DFT results

Calculations on La₂OS₂ (#72) with r²SCAN yield a unit-cell edge length a of 6.512 Å, a unit cell dimension b of 11.69 Å and a c-axis lattice parameter of 5.937 Å.
Calculations on Ba₂IrRh₃Ga₁₀ (#8) with MACE-MPA-0 (machine-learned potential) yield a transverse wave speed c_T in a polycrystalline solid of 1.869 km/s and an elastic-constant Debye temperature T_D of 227.0 K.
With r²SCAN, we obtain for SrAu₂Sn₂ (#11) a unit-cell edge length a of 4.752 Å, a unit cell dimension b of 4.670 Å, a c-axis lattice parameter of 11.36 Å, a density ρ of 9.480 g cm⁻³, a mean distance to the closest neighbouring atom of 2.870 Å and a β (conventional cell) of 91.60 deg.
With HSE, we obtain for Si_In in ordered LaAg₂In₀.₅Ga₁.₅ (#115) (1 of 4 replaced) an average DOS within approximately ±0.4 eV of the Fermi level of 0.473 states/eV per atom.
With r²SCAN, we obtain for the CaAu₂In₂ (100) surface (#139) (t_film = 4.3 Å) a work function of 4.04 eV.
Calculations on Ag₅Zn₂Ga₄ (#12) with HSE (remark: doubtful: it includes the strain energy of another functional's geometry) yield an E_f of -0.01 eV atom⁻¹.
Calculations on the Pd₄Au₃ (001) surface (#71) (t_film = 9.9 Å) with GGA-PBEsol yield an average DOS within approximately ±0.2 eV of the Fermi level of 1.220 states/eV per atom.
Calculations on CaRu₂BSnSi (#99) with BEEF-vdW (remark: doubtful: it includes the strain energy of another functional's geometry) yield a mixing energy relative to CaRu₂BSi₂ and CaRu₂BSn₂ in the P4/mmm structure of -31.21 meV per atom.
Calculations on Sn_Al (site 2 of 2) in InGa₄Al₂As₇ (#160) (1 of 8 replaced) with r²SCAN yield a unit-cell edge length a of 4.083 Å, a c-axis lattice parameter of 69.59 Å, an avg. dopant–NN distance (4 neighbors) of 2.638 Å and a relative variation of the volume per atom of 1.466 %.
With PET-OMAD-S (machine-learned potential), we obtain for Mg₃PtAu₂ (#123) an E_f of -0.65 eV atom⁻¹.
With r²SCAN+SOC, we obtain for the (11-20) surface of CaZnGe (P63/mmc) (8.5 Å film) a theoretical direct band gap of 0.362 eV.
With LDA (VWN), we obtain for Bi_S (next to 3 Mo) in ordered W₀.₂₅Mo₀.₇₅STe (#187) (1 of 16 replaced) a theoretical ε(lowest unoccupied) − ε(highest occupied) of 0.000 eV.
With r²SCAN, we obtain for Hᵢ (q = 0) in CrIr₂Zn (#123) (cell size N_atoms = 32) a maximum atomic displacement in the host lattice of 0.089 Å.
Calculations on the (100) surface of BaSrZr2O6 (I-42m) (8.7 Å film) with GGA-PBEsol yield a surface formation energy of 1.20 J m-2.
With optB88-vdW, we obtain for HfPt2S6 (R-3) an average electron effective mass of 1.06 m_e.
With r²SCAN, we obtain for CrSnO₄ (#119) an average volume per atom of 12.1 Å3/atom.